interstitial O in amorphous InGaZnO4 of low density (4.75 g/cm³), at a site where it rests at charge 0 as a peroxide ion, with O bonded to Ga at 1.94 Å, Zn at 2.21 Å, and O bonded to Ga at 2.05 Å, In at 2.21 Å by HSE06 (relaxed in HSE06) (remark: a learned potential made the glass; not checked against measurements, and a related check on crystals missed; one site in one model; includes a lasting rearrangement of the glass) → correlation energy U including structural relaxation -0.21 eV
H atom in an interstitial position near the boundary between nitrided SiO2 and 4H-SiC polar faces, 1.1 Å into the a-SiO2 film from interface 1 (Si-polar 4H-SiC(0001) in contact with nitrided SiO2), 1-fold C-coordinated at charge +2, 1-fold Si-coordinated at charge -1 by r2SCAN (remark: one site in one model; the same calculation in HSE06 missed its lab check) → effective Hubbard correlation energy U of the defect at charge 0 0.32 eV